Relaxed structures from a DFT study of Al on Si's site next to interstitial H in SiO2 (P3221)

They can include metastable forms and reference structures, such as a clean host or a free molecule. Learned potentials proposed many of the starting structures, and made any amorphous part.

A periodic cell (AlHO96Si47, charge -2), relaxed in HSE06:
145
Lattice="-12.2981 4.2602 0 -2.4596 -12.7805 0 7.3788 4.2602 10.8321" pbc="T T T"
Si -8.511 -6.266 0.027
Si -6.048 -10.535 0.054
O -7.033 -6.004 0.627
O -2.19 -5.983 0.616
O -9.578 -1.791 0.634
O -7.021 2.428 0.609
O -4.607 -10.279 0.689
O -11.837 -5.875 0.655
O -4.69 -1.738 0.658
O -12.124 2.295 0.761
O -2.283 -2.609 1.08
O -12.029 -2.543 1.086
O -7.124 -2.522 1.122
O -9.527 1.93 1.094
O -2.121 -11.017 1.17
O -4.607 -6.753 1.167
O -9.44 -6.74 1.249
O -4.585 1.748 1.222
Si -1.162 -6.498 1.748
Si -3.534 -10.783 1.804
Si -10.949 -6.469 1.799
Si -6.067 -6.522 1.805
Si -8.564 -2.267 1.79
Si -3.675 -2.273 1.791
Si -10.955 2.028 1.81
Si -6.064 1.983 1.807
O -11.478 -7.865 2.431
O -6.604 -7.903 2.435
O -1.687 -7.823 2.481
O -9.055 -3.64 2.462
O -4.218 -3.626 2.463
O -6.577 0.61 2.47
O -1.655 0.636 2.479
O -11.29 0.629 2.561
O -0.995 -5.328 2.851
O -8.466 -1.136 2.935
O -3.519 -1.148 2.929
O 1.355 -1.074 2.933
O -3.526 -9.653 2.984
O -6.022 -5.424 2.986
O -6.023 3.123 2.953
O -10.863 -5.439 3.062
Si -7.536 -8.527 3.596
Si -2.606 -8.502 3.612
Si -9.948 -4.271 3.649
Si -5.107 -4.272 3.641
Si -0.067 -4.245 3.593
Si -7.527 -0.015 3.609
Si -2.595 -0.011 3.601
Si -9.979 4.308 3.558
O -1.023 -3.099 4.195
O -8.468 1.125 4.246
O -3.559 1.106 4.249
O -8.459 -7.393 4.264
O -3.549 -7.383 4.283
O -6.047 -3.152 4.299
O -10.868 -3.122 4.298
O 1.402 1.174 4.254
O -9.068 3.642 4.72
O -4.132 3.611 4.736
O -1.644 -9.107 4.766
O -8.98 -4.864 4.793
O -4.135 -4.893 4.761
O 0.739 -4.92 4.817
O -1.703 -0.653 4.78
O -6.601 -0.646 4.761
Si -8.498 -6.266 5.42
Si -3.619 -6.258 5.44
Si -1.205 -2.05 5.414
Si -3.636 2.231 5.397
Si -8.561 2.271 5.378
Si 1.315 2.288 5.408
Si 1.294 -6.281 5.466
Si -6.098 -2.016 5.455
O -7.04 -6.061 6.038
O -7.11 2.533 6.021
O -2.151 -6.011 6.056
O -4.654 -1.779 6.094
O 0.225 -1.79 6.116
O -2.192 2.46 6.069
O 2.758 2.514 6.088
O -9.593 -1.726 6.163
O -2.238 -2.622 6.491
O 2.716 -2.475 6.527
O -4.667 1.747 6.535
O -4.604 -6.78 6.592
O 0.271 -6.826 6.584
O -7.157 -2.476 6.562
O 0.291 1.793 6.552
O -7.071 6.04 6.57
Si -1.171 -6.518 7.229
Si -3.678 -2.41 7.248
Si 1.287 -2.253 7.231
Si -6.118 2.005 7.182
Si -1.162 1.989 7.217
Si 3.781 2.019 7.23
Si -6.049 -6.484 7.253
Si -8.546 -2.209 7.304
O -4.187 -3.783 7.824
O -6.685 0.653 7.813
O -4.119 4.878 7.845
O -1.721 -7.883 7.877
O 3.247 -7.861 7.94
O 0.825 -3.629 7.921
O -1.62 0.598 7.871
O 3.27 0.638 7.884
O -3.436 -1.222 8.333
O -6.013 3.131 8.328
O -6.04 -5.38 8.373
O -1.035 -5.403 8.377
O 3.808 -5.341 8.445
O 1.388 -1.107 8.364
O -1.107 3.117 8.368
O 3.853 3.134 8.389
Si -2.575 -0.067 9
Si 2.303 0.034 9.028
Si -5.06 4.25 8.982
Si -0.204 4.276 9.029
Si 2.327 -8.524 9.075
Si -0.125 -4.271 9.059
Si -7.57 0.104 9.066
Si -5.215 -4.184 9.231
O -5.832 -2.662 9.245
O 3.728 -2.957 9.552
O -3.514 1.096 9.614
O 1.35 1.188 9.621
O -6.021 5.365 9.631
O 1.375 -7.413 9.74
O -1.049 -3.132 9.709
O -1.141 5.382 9.693
O -3.801 -4.799 9.99
O -4.146 3.589 10.135
O 0.792 -4.911 10.219
O -1.64 -0.634 10.19
O 5.692 3.585 10.223
O 0.739 3.653 10.183
O 3.179 -0.54 10.252
O -6.699 -0.296 10.311
H -5.962 -4.519 10.508
Al -6.014 -1.84 10.748
Si 3.729 -1.955 10.81
Si -3.632 2.204 10.774
Si 6.17 2.175 10.831
Si 1.257 2.272 10.811
Si -1.109 6.621 10.752

A periodic cell (AlHO96Si47), relaxed in HSE06:
145
Lattice="-12.2981 4.2602 0 -2.4596 -12.7805 0 7.3788 4.2602 10.8321" pbc="T T T"
Si -8.53 -6.271 0.012
Si -6.089 -1.988 0
Si -1.171 -1.956 0.028
O -4.668 -10.268 0.646
O -7.052 -6.046 0.613
O -2.178 -6.037 0.614
O -9.529 -1.778 0.647
O -4.633 -1.757 0.648
O -11.939 -5.978 0.747
O -7.118 2.492 0.654
O -12.061 2.69 0.746
H 0.194 0.499 0.956
O -2.284 -11.317 1.103
O -9.604 1.776 1.09
O -9.476 -6.769 1.212
O -4.612 -6.762 1.184
O -11.998 -2.467 1.152
O -7.077 -2.495 1.169
O -2.184 -2.478 1.167
O -4.653 1.778 1.154
Si -3.725 -10.815 1.812
Si -10.943 -6.52 1.846
Si -6.079 -6.527 1.804
Si -1.161 -6.503 1.774
Si -8.531 -2.262 1.817
Si -3.647 -2.273 1.813
Si -11.007 2.045 1.814
Si -6.106 2.012 1.809
O -4.155 -3.66 2.445
O 0.736 -3.599 2.405
O -11.45 -7.925 2.477
O -6.593 -7.906 2.461
O -1.624 -7.883 2.456
O -9.04 -3.64 2.471
O -6.601 0.627 2.456
O -1.814 0.621 2.469
O -3.425 -9.693 2.893
O -1.114 -5.366 2.922
O -6.037 -5.4 2.958
O -3.6 -1.181 3.004
O -8.466 -1.132 2.967
O 1.425 -1.134 2.997
O -6.024 3.132 2.965
O -10.842 -5.46 3.065
Si -7.539 -8.52 3.616
Si -2.554 -8.525 3.592
Si -9.946 -4.269 3.648
Si -5.084 -4.28 3.612
Si -0.164 -4.25 3.581
Si -7.524 -0.002 3.619
Si -9.927 4.265 3.638
Si -2.694 -0.032 3.662
O -3.54 -7.424 4.218
O 1.411 1.144 4.249
O -8.461 -7.376 4.268
O -10.909 -3.139 4.269
O -5.995 -3.139 4.286
O -1.074 -3.113 4.261
O -8.447 1.143 4.275
O -3.622 1.094 4.328
O -4.143 -4.932 4.748
O 0.791 -4.892 4.709
O -1.656 -9.151 4.77
O -8.99 -4.849 4.813
O -6.577 -0.63 4.76
O -1.684 -0.623 4.764
O -9.03 3.644 4.818
O -4.15 3.614 4.768
Si -8.512 -6.256 5.428
Si -3.615 -6.309 5.385
Si 1.309 -6.253 5.397
Si -6.069 -2.003 5.43
Si -1.143 -1.993 5.419
Si 1.315 2.248 5.42
Si -8.523 2.251 5.445
Si -3.651 2.25 5.459
O -2.161 -6.058 6.026
O -9.539 -1.739 6.042
O -7.049 -6.049 6.057
O -4.612 -1.756 6.07
O 0.31 -1.732 6.057
O -7.078 2.501 6.098
O -2.174 2.473 6.059
O 2.756 2.488 6.089
O -4.606 -6.842 6.536
O 0.303 -6.729 6.564
O -7.088 -2.464 6.588
O -2.142 -2.485 6.577
O 2.752 -2.509 6.583
O 0.286 1.741 6.553
O -7.067 6.034 6.586
O -4.63 1.799 6.653
Si -6.045 -6.572 7.202
Si -1.158 -6.516 7.203
Si -3.603 -2.275 7.219
Si -8.545 -2.211 7.224
Si 1.304 -2.237 7.227
Si -1.159 1.987 7.218
Si 3.778 2.003 7.235
Si -6.096 2.021 7.285
O -4.091 -3.69 7.801
O -4.139 4.84 7.842
O -1.655 -7.896 7.866
O 3.234 -7.852 7.877
O 0.753 -3.608 7.861
O -6.617 0.648 7.925
O -1.677 0.612 7.877
O 3.275 0.63 7.905
O -5.939 -5.475 8.365
O -1.107 -5.384 8.351
O 3.777 -5.335 8.361
O -3.534 -1.171 8.397
O 1.387 -1.115 8.38
O -1.067 3.118 8.363
O 3.849 3.133 8.384
O -6.041 3.158 8.433
Si 2.302 -8.491 9.02
Si -5.053 -4.269 8.969
Si -0.182 -4.244 9.008
Si -2.605 -0.021 9.038
Si 2.306 0.025 9.046
Si -5.047 4.267 9.042
Si -0.144 4.264 9.015
Si -7.614 0.064 9.064
O -6.006 -3.145 9.541
O 3.717 -3.011 9.596
O -1.087 5.404 9.646
O 1.345 -7.373 9.669
O -1.119 -3.12 9.671
O -3.541 1.121 9.677
O 1.355 1.175 9.651
O -5.911 5.444 9.726
O -4.116 -4.866 10.151
O 0.751 -4.872 10.167
O -1.669 -0.628 10.202
O -4.093 3.635 10.173
O 0.772 3.656 10.196
O 5.685 3.676 10.2
O 3.199 -0.561 10.255
O -6.805 -0.505 10.305
Al -6.014 -1.939 10.743
Si 1.254 -6.248 10.816
Si 3.726 -1.973 10.828
Si -3.6 2.25 10.826
Si -1.175 6.53 10.796

A periodic cell (AlHO96Si47, charge -1, net moment 1 μB), relaxed in HSE06:
145
Lattice="-12.2981 4.2602 0 -2.4596 -12.7805 0 7.3788 4.2602 10.8321" pbc="T T T"
Si -8.525 -6.273 0.011
Si -1.169 -1.97 0.021
O -4.661 -10.261 0.64
O -7.046 -6.043 0.609
O -2.174 -6.036 0.61
O -9.53 -1.78 0.643
O -4.632 -1.758 0.645
O -7.109 2.495 0.643
O -11.918 -5.969 0.731
O -12.051 2.657 0.729
H 0.221 0.51 0.977
O -2.27 -11.299 1.108
O -11.996 -2.475 1.149
O -9.587 1.767 1.096
O -9.465 -6.773 1.216
O -4.608 -6.763 1.179
O -7.077 -2.499 1.163
O -2.182 -2.491 1.162
O -4.648 1.773 1.15
Si -3.719 -10.808 1.811
Si -10.938 -6.521 1.84
Si -6.074 -6.529 1.801
Si -1.16 -6.508 1.772
Si -8.532 -2.264 1.812
Si -3.643 -2.276 1.809
Si -11 2.032 1.808
Si -6.102 2.011 1.802
O -4.157 -3.663 2.44
O 0.756 -3.615 2.41
O -6.602 0.625 2.448
O -11.45 -7.926 2.467
O -6.591 -7.909 2.453
O -1.627 -7.889 2.45
O -9.038 -3.643 2.465
O -1.806 0.618 2.458
O -3.445 -9.689 2.909
O -1.11 -5.373 2.922
O -6.034 -5.405 2.959
O -3.596 -1.185 3.001
O -8.466 -1.136 2.965
O 1.422 -1.141 2.991
O -6.023 3.129 2.961
O -10.84 -5.464 3.064
Si -7.535 -8.523 3.61
Si -2.557 -8.526 3.592
Si -9.943 -4.273 3.645
Si -5.083 -4.281 3.61
Si -0.157 -4.256 3.58
Si -7.522 -0.003 3.613
Si -9.932 4.263 3.626
Si -2.686 -0.032 3.652
O -3.535 -7.415 4.217
O 1.408 1.142 4.242
O -8.458 -7.377 4.261
O -10.905 -3.142 4.267
O -5.999 -3.141 4.28
O -1.071 -3.116 4.253
O -8.449 1.139 4.271
O -3.619 1.092 4.318
O 0.789 -4.896 4.717
O -1.653 -9.148 4.771
O -8.984 -4.85 4.809
O -4.142 -4.924 4.751
O -6.574 -0.63 4.755
O -1.68 -0.623 4.761
O -9.031 3.644 4.808
O -4.146 3.615 4.765
Si -8.509 -6.259 5.424
Si -3.611 -6.303 5.386
Si 1.311 -6.258 5.399
Si -6.069 -2.004 5.425
Si -1.141 -1.996 5.411
Si -3.646 2.246 5.45
Si 1.316 2.247 5.414
Si -8.523 2.253 5.436
O -2.157 -6.051 6.027
O -9.538 -1.741 6.044
O -7.045 -6.051 6.053
O -4.611 -1.76 6.066
O 0.311 -1.734 6.053
O -7.075 2.507 6.084
O -2.172 2.472 6.057
O 2.76 2.486 6.08
O -4.601 -6.839 6.539
O 0.305 -6.738 6.566
O -7.087 -2.464 6.584
O -2.14 -2.492 6.57
O 2.756 -2.508 6.58
O 0.291 1.739 6.552
O -4.629 1.791 6.642
O -7.064 6.031 6.581
Si -6.043 -6.571 7.202
Si -1.156 -6.518 7.202
Si -3.601 -2.281 7.214
Si -8.542 -2.216 7.226
Si 1.306 -2.239 7.222
Si -1.157 1.984 7.215
Si 3.78 2.002 7.23
Si -6.095 2.018 7.269
O -4.086 -3.696 7.797
O -4.135 4.837 7.839
O -1.656 -7.899 7.861
O 3.239 -7.86 7.872
O 0.759 -3.612 7.858
O -6.627 0.644 7.899
O -1.67 0.607 7.874
O 3.276 0.627 7.897
O -5.943 -5.471 8.364
O -1.103 -5.386 8.351
O 3.778 -5.341 8.365
O -3.529 -1.175 8.392
O 1.387 -1.117 8.378
O -6.039 3.149 8.423
O -1.068 3.115 8.362
O 3.846 3.133 8.378
Si 2.306 -8.497 9.019
Si -5.052 -4.267 8.968
Si -0.177 -4.245 9.006
Si -2.602 -0.025 9.035
Si 2.309 0.024 9.041
Si -5.049 4.262 9.034
Si -0.144 4.262 9.012
Si -7.608 0.063 9.055
O -5.999 -3.134 9.532
O 3.721 -3.012 9.589
O 1.357 1.173 9.647
O -1.087 5.403 9.641
O 1.349 -7.374 9.663
O -1.114 -3.12 9.667
O -3.54 1.118 9.671
O -5.928 5.434 9.708
O -4.115 -4.867 10.149
O 0.755 -4.872 10.166
O -1.666 -0.63 10.201
O 3.202 -0.563 10.249
O -4.097 3.631 10.168
O 0.773 3.655 10.193
O 5.688 3.665 10.196
O -6.782 -0.491 10.29
Al -6.005 -1.931 10.742
Si 1.261 -6.251 10.813
Si 3.731 -1.975 10.823
Si -3.602 2.246 10.821
Si 1.292 2.27 10.828
Si -1.171 6.53 10.794

A periodic cell (AlHO96Si47), relaxed in HSE06:
145
Lattice="-12.2981 4.2602 0 -2.4596 -12.7805 0 7.3788 4.2602 10.8321" pbc="T T T"
Si -6.051 -10.531 0.024
Si -8.483 -6.268 0.024
Si -11 -1.999 0.005
Si -6.093 -1.996 0.002
Si -8.529 2.24 0.018
Al -13.432 -6.145 0.098
O -11.795 -6.092 0.537
O -7.007 -5.998 0.613
O -2.155 -6.028 0.59
O -11.974 2.512 0.622
O -7.077 2.505 0.644
O -4.619 -10.288 0.698
O -4.641 -1.763 0.651
O -9.558 -1.727 0.664
O -2.171 -2.404 1.13
O -9.397 -6.785 1.246
O -4.582 -6.758 1.169
O -12.007 -2.505 1.156
O -7.102 -2.483 1.16
O -4.625 1.743 1.152
O -9.538 1.761 1.177
O -2.173 -11.022 1.3
Si -10.908 -6.543 1.774
Si -6.039 -6.503 1.8
Si -1.177 -6.525 1.771
Si -8.55 -2.236 1.815
Si -3.625 -2.235 1.807
Si -10.994 2.024 1.814
Si -6.069 2.006 1.803
Si -3.621 -10.774 1.882
O -11.464 -7.91 2.438
O -6.581 -7.872 2.449
O -1.701 -7.904 2.418
O -6.608 0.635 2.443
O -9.063 -3.617 2.458
O -4.095 -3.631 2.459
O 0.749 -3.602 2.451
O -1.726 0.634 2.517
O -10.899 -5.423 2.949
O -1.115 -5.389 2.919
O 1.369 -1.097 2.948
O -3.604 -9.634 3.035
O -5.975 -5.381 2.959
O -8.474 -1.118 2.973
O -3.583 -1.136 2.981
O -5.98 3.128 2.954
Si -7.513 -8.508 3.599
Si -2.618 -8.503 3.607
Si -9.994 -4.271 3.6
Si -0.186 -4.26 3.589
Si -5.051 -4.238 3.612
Si -7.538 0.025 3.609
Si -9.98 4.302 3.583
Si -2.656 -0.005 3.656
O -8.464 -7.385 4.25
O -3.519 -7.326 4.234
O -10.953 -3.15 4.249
O -5.991 -3.092 4.241
O 1.405 1.196 4.233
O -1.124 -3.137 4.26
O -3.602 1.12 4.307
O -8.466 1.17 4.251
O 0.749 -4.901 4.733
O -1.669 -9.1 4.769
O -9.051 -4.878 4.763
O -4.151 -4.854 4.803
O -1.737 -0.651 4.815
O -6.597 -0.595 4.761
O -9.088 3.668 4.765
O -4.118 3.652 4.76
Si -8.549 -6.265 5.402
Si 1.277 -6.271 5.385
Si -3.617 -6.244 5.415
Si -6.084 -1.975 5.402
Si -1.198 -2.033 5.436
Si -8.553 2.298 5.402
Si -3.639 2.271 5.434
Si 1.308 2.295 5.406
O -9.56 -1.75 6.006
O -7.099 2.586 6.029
O -7.094 -6.037 6.057
O -2.181 -5.992 6.094
O 0.255 -1.79 6.079
O -4.636 -1.738 6.065
O -2.184 2.482 6.083
O 2.745 2.541 6.094
O -4.63 -6.794 6.549
O 0.29 1.776 6.546
O 0.288 -6.749 6.567
O -2.204 -2.555 6.59
O -7.098 -2.468 6.556
O 2.742 -2.473 6.556
O -4.657 1.818 6.596
O -7.096 6.023 6.561
Si -6.089 -6.586 7.184
Si -1.157 -6.503 7.23
Si 1.296 -2.253 7.223
Si -8.561 -2.212 7.179
Si -3.641 -2.224 7.231
Si -6.13 2.043 7.198
Si -1.151 1.999 7.222
Si 3.76 2.011 7.228
O -9.058 -3.604 7.828
O -6.703 0.659 7.76
O -4.164 4.83 7.839
O -1.673 -7.882 7.876
O -4.237 -3.554 7.931
O 0.808 -3.638 7.882
O -1.63 0.621 7.899
O 3.232 0.638 7.875
O 3.778 -5.366 8.343
O -5.993 -5.486 8.37
O -1.068 -5.391 8.392
O -3.529 -1.101 8.369
O 1.365 -1.122 8.371
O -6.065 3.123 8.398
O -1.076 3.13 8.371
O 3.883 3.109 8.409
Si 2.348 -8.503 9.005
Si -5.075 -4.353 9.017
Si -0.121 -4.263 9.042
Si -7.575 0.048 8.979
Si 2.294 0.013 9.03
Si -5.096 4.24 9.023
Si -0.147 4.264 9.026
Si -2.577 0.002 9.05
O 3.766 -3.068 9.605
O 1.42 -7.402 9.705
O -6.209 -3.337 9.729
O -1.054 -3.128 9.695
O -3.508 1.149 9.681
O 1.354 1.154 9.667
O -6.001 5.407 9.668
O -1.091 5.395 9.68
H -7.053 -3.799 9.886
O -6.61 -0.527 10.09
O 5.862 3.689 10.103
O -4.137 -4.903 10.185
O 0.811 -4.901 10.19
O -1.664 -0.644 10.209
O 3.219 -0.593 10.204
O -4.157 3.63 10.18
O 0.783 3.65 10.189
Si 3.753 -1.992 10.803
Si 6.247 2.278 10.812

A periodic cell (AlHO96Si47, charge -1, net moment 1 μB), relaxed in HSE06:
145
Lattice="-12.2981 4.2602 0 -2.4596 -12.7805 0 7.3788 4.2602 10.8321" pbc="T T T"
Si -6.062 -10.518 0.006
Si -8.509 -6.278 0.024
O -11.813 -5.98 0.638
O -7.024 -6.016 0.6
O -2.165 -6.017 0.614
O -9.565 -1.79 0.634
O -4.646 -1.766 0.649
O -7.077 2.505 0.606
O -4.636 -10.251 0.671
O -12.043 2.417 0.665
H -13.145 -8.462 0.817
O -12.014 -2.542 1.142
O -7.1 -2.494 1.141
O -2.203 -2.54 1.13
O -9.537 1.803 1.11
O -4.632 1.755 1.142
O -2.159 -10.954 1.248
O -4.595 -6.757 1.161
O -9.413 -6.773 1.258
Si -3.605 -10.754 1.82
Si -10.92 -6.514 1.816
Si -6.056 -6.519 1.789
Si -1.171 -6.536 1.774
Si -8.552 -2.258 1.795
Si -3.637 -2.273 1.801
Si -10.976 2.005 1.796
Si -6.085 2.014 1.775
O -6.591 -7.893 2.432
O -6.615 0.64 2.424
O -1.722 0.642 2.437
O -11.436 -7.901 2.484
O -1.71 -7.887 2.451
O -9.039 -3.634 2.464
O -4.156 -3.645 2.459
O -11.432 0.607 2.461
O -1.056 -5.392 2.913
O -8.478 -1.122 2.937
O -6.006 3.132 2.935
O -3.619 -9.644 3.013
O -10.852 -5.443 3.038
O -6.01 -5.407 2.959
O -3.543 -1.159 2.959
O 1.394 -1.146 2.966
Si -7.523 -8.521 3.589
Si -2.637 -8.524 3.606
Si -9.945 -4.273 3.637
Si -5.086 -4.267 3.619
Si -0.114 -4.273 3.581
Si -7.537 0.011 3.586
Si -2.615 -0.006 3.596
Si -9.972 4.276 3.589
O -1.042 -3.118 4.211
O -8.467 1.146 4.244
O 1.381 1.148 4.234
O -8.446 -7.388 4.259
O -3.546 -7.365 4.257
O -10.888 -3.139 4.282
O -6.021 -3.129 4.263
O -3.568 1.1 4.273
O -6.591 -0.621 4.727
O -1.656 -0.628 4.737
O -4.127 3.617 4.735
O -1.688 -9.14 4.762
O -8.979 -4.863 4.788
O -4.155 -4.886 4.781
O 0.78 -4.907 4.763
O -9.085 3.645 4.782
Si -8.512 -6.268 5.416
Si -3.619 -6.262 5.422
Si 1.313 -6.271 5.427
Si -6.081 -1.988 5.407
Si -1.138 -2.008 5.378
Si -3.629 2.241 5.406
Si -8.546 2.269 5.401
Si 1.294 2.258 5.395
O -4.62 -1.745 6.034
O -7.085 2.549 6.013
O -7.059 -6.063 6.068
O -2.161 -6.01 6.058
O 0.302 -1.765 6.053
O -9.547 -1.746 6.09
O -2.182 2.469 6.071
O 2.74 2.5 6.063
O -2.16 -2.519 6.51
O 0.286 1.747 6.547
O -4.606 -6.796 6.578
O 0.293 -6.768 6.573
O -7.09 -2.457 6.567
O 2.759 -2.506 6.563
O -4.648 1.77 6.56
O -7.087 6.032 6.557
Si -6.057 -6.553 7.232
Si -1.159 -6.514 7.215
Si -3.611 -2.289 7.174
Si 1.31 -2.253 7.215
Si -6.111 2.011 7.182
Si -1.159 1.976 7.216
Si 3.762 2.017 7.211
Si -8.527 -2.225 7.251
O -4.118 -3.696 7.753
O -6.689 0.642 7.767
O -1.681 -7.895 7.855
O -9.033 -3.622 7.877
O 0.777 -3.621 7.871
O -1.655 0.597 7.878
O 3.258 0.642 7.88
O -4.126 4.844 7.865
O -3.503 -1.188 8.347
O -5.98 -5.442 8.381
O -1.077 -5.397 8.372
O 3.814 -5.371 8.404
O 1.391 -1.121 8.361
O -6.03 3.113 8.358
O -1.073 3.105 8.366
O 3.843 3.147 8.357
Si 2.33 -8.514 9.025
Si -0.148 -4.259 9.029
Si -5.068 -4.232 8.962
Si -2.598 -0.047 9.024
Si 2.311 0.017 9.026
Si -7.544 0.059 9.023
Si -5.078 4.229 9.013
Si -0.153 4.256 9.01
O -5.98 -3.079 9.52
O 3.772 -3.031 9.585
O -3.537 1.102 9.648
O 1.359 1.156 9.649
O 1.397 -7.384 9.684
O -1.086 -3.135 9.691
O -6.014 5.371 9.652
O -1.095 5.382 9.656
O -4.068 -4.872 10.077
O 0.787 -4.889 10.177
O -1.669 -0.65 10.196
O 3.218 -0.579 10.218
O -6.595 -0.422 10.178
O -4.159 3.588 10.171
O 0.783 3.645 10.173
O 5.7 3.603 10.177
Si 3.754 -1.985 10.805
Al -6.016 -1.92 10.812
Si -3.635 2.208 10.813
Si 6.198 2.218 10.82
Si 1.287 2.263 10.82
Si -1.151 6.546 10.776
